Calculated properties

| Formula | Case | Theory | Remark | log10(R_Cu(111)/R_SiO₂) for uptake at 150 °C | log10(R_Cu(111)/R_SiO₂) for uptake at 250 °C |
|---|---|---|---|---|---|
| pair of bare Cu(111) and, as its reference, amorphous SiO₂ with 4.1 OH/nm² | initial uptake of (cyclopentadienyl)tris(dimethylamido)hafnium after the inhibitor 2,2,6,6-tetramethyl-3,5-heptanedione (enol) (100 Pa; a layer with a one-molecule gap in each cell wherever it stays), precursor at 10 Pa | transition-state theory on r2SCAN+rVV10 (no better than guessing on published processes) | this method missed its lab check on sticking probabilities; first steps on ideal surfaces, not a film's selectivity; one patch of a glass that a learned potential made; the slab has a lower form; this approach missed its lab check on selectivity; uptake on Cu(111) may be too high; uptake on SiO2 is rough | 0.0 | 0.5 |